Calculated properties

| Formula | Space group | Method | Mean electron effective mass [m_e] |
|---|---|---|---|
| NaIBr2 | No. 166 | GGA-PBEsol | 0.40 |